{"formula": "TaW(100) surface", "sg": "P2/m, #10", "case": "9.4-Å-thick slab", "xc": "EAM (force field)", "specific surface energy [J/m²]": 2.93}
{"formula": "rock-salt InN", "sg": "Fm-3m", "case": "(001) surface, 18.6 Å film", "xc": "PBEsol", "specific surface energy [J/m²]": 0.93}
{"formula": "Ge2Sb2Te5(010) surface", "sg": "Cm, #8", "case": "12.0-Å-thick slab", "xc": "PET-MAD-S 1.6 (machine-learned potential)", "specific surface energy [J/m²]": 0.09}
{"formula": "ordered Ga0.5Al0.5P(11-20) surface", "sg": "R3m, #160", "case": "3.9-Å-thick slab", "xc": "SevenNet-l3i5+D3(BJ) (machine-learned potential)", "specific surface energy [J/m²]": 0.94}
{"formula": "GeSiCSn(11-20) surface", "sg": "P3m1, #156", "case": "5.6-Å-thick slab", "xc": "PET-OMAD-S (machine-learned potential)", "specific surface energy [J/m²]": 1.07}
{"formula": "RuCoPtNi(110) surface", "sg": "P4mm, #99", "case": "3.7-Å-thick slab", "xc": "MACE-MPA-0 (machine-learned potential)", "specific surface energy [J/m²]": 2.18}
{"formula": "GeSi3C3Sn(11-20) surface", "sg": "P3m1, #156", "case": "8.5-Å-thick slab", "xc": "r2SCAN", "remark": "doubtful: it includes the strain energy of another functional's geometry", "specific surface energy [J/m²]": 1.08}
{"formula": "TiSe(010) surface", "sg": "Pnma, #62", "case": "5.1-Å-thick slab", "xc": "PBEsol", "specific surface energy [J/m²]": 1.23}